Q: What does DFT-PBE give for the (11-20) surface of AgAlS2 in P3m1 (15.7 Å film) (remark: doubtful: it includes the strain energy of another functional's geometry)?
A: The surface formation energy is 0.31 J/m².

Task: estimate the PET-MAD-S 1.6 (machine-learned potential) result for a (0 1 0) slab of ordered In₀.₄Ga₀.₆P in Cm (d_slab = 4.0 Å).
Answer: surface formation energy 0.64 J/m²

Q: What does SevenNet-0 (machine-learned potential) give for a (112̄0) slab of PtNiCuAl₂ in P3m1 (d_slab = 6.1 Å)?
A: The surface formation energy is 1.31 J/m².

Task: estimate the SevenNet-0 (machine-learned potential) result for a (1 1 0) slab of fcc aluminum (d_slab = 7.1 Å).
Answer: surface formation energy 0.73 J/m²
In experiments on Al (fcc, Fm-3m), the mean surface energy is 1.1 J/m².

Task: estimate the DFT-PBE result for a (1 0 0) slab of Cd₃SSeTe in Imm2 (d_slab = 8.9 Å).
Answer: surface formation energy 0.24 J/m²

Q: What does r2SCAN+rVV10 give for a (1 0 0) slab of InGaS₃ in C2/m (d_slab = 8.0 Å) (remark: doubtful: it includes the strain energy of another functional's geometry)?
A: The surface formation energy is 0.46 J/m².

Q: What does DFT-PBE give for the (001) surface of Co in Fm-3m (5.3 Å film)?
A: The surface formation energy is 2.58 J/m².
Experiment gives Co (Fm-3m) a mean surface energy of 2.282 J/m² (high temperature, near melting point).

Task: estimate the DFT-PBE result for the (110) surface of MnZn in Pm-3m (8.5 Å film) (remark: not the ground state).
Answer: surface formation energy 1.54 J/m²

Task: estimate the DFT (LDA) result for a (0 1 0) slab of hafnium silicate in Cmmm (d_slab = 9.8 Å) (remark: doubtful: it includes the strain energy of another functional's geometry).
Answer: surface formation energy 1.83 J/m²

Task: estimate the SevenNet-l3i5 (machine-learned potential) result for the (100) surface of MgGaN in P4/nmm (4.8 Å film).
Answer: surface formation energy 0.94 J/m²

Task: estimate the PBEsol+D3 result for a (1 1 0) slab of chalcopyrite copper gallium sulfide (d_slab = 7.5 Å) (remark: doubtful: it includes the strain energy of another functional's geometry).
Answer: surface formation energy 0.87 J/m²

Q: What does DFT-PBE give for a (0 1 0) slab of ordered NbAs₀.₅P₀.₅ in Imm2 (d_slab = 3.4 Å) (remark: doubtful: it includes the strain energy of another functional's geometry)?
A: The surface formation energy is 1.85 J/m².

Task: estimate the DFT-PBEsol result for the (11-20) surface of Ca2N in R-3m (5.3 Å film).
Answer: surface formation energy 0.95 J/m²

Task: estimate the DFT-PBEsol result for a (1 1 0) slab of double perovskite Ba₂CaMoO₆ (d_slab = 8.9 Å).
Answer: surface formation energy 0.96 J/m²

Task: estimate the DFT (LDA) result for a (1 0 0) slab of WPtNi in Imm2 (d_slab = 4.1 Å) (remark: doubtful: it includes the strain energy of another functional's geometry).
Answer: surface formation energy 3.04 J/m²

Q: What does MEAM (force field) give for a (0 0 1) slab of palladium in Fm3̄m (d_slab = 11.7 Å)?
A: The surface formation energy is 1.73 J/m².
Experimentally, Pd (fcc, Fm-3m) has a mean surface energy of 2.1 J/m².